Calculated properties

* amorphous SiO2 with 1.4 free OH per nm², etch step (*O)3SiF + HCl(g) → (*O)2SiClF + *OH (HCl breaking the Si-O back bond), at the Si that starts bonded to F at 1.58, O at 1.63, O at 1.63 and O at 1.65 Å, whose 1.65 Å bond breaks, 1.45 nm² cell: r²SCAN+rVV10 (remark: one patch of a glass that a learned potential made; one site of one small amorphous model; the surface is metastable, as it has a lower form) ZPE correction to E_ads (before reaction) 0.06 eV
* silicon (100)-(2×1) with a single hydrogen on each dimer atom, etch step (*Ge)(*Si)(*SiH)SiH + H2O2(g) → (*Si)(*SiH)SiH(OH) + *Ge(OH) (H2O2 breaking the Si-Ge back bond; Ge in place of one of the site's Si neighbours), 1.18 nm² cell: r²SCAN+rVV10 zero-point energy correction to the pre-reaction adsorption energy 0.04 eV, zero-point correction to ΔE_r, infinitely separated reactants to product 0.06 eV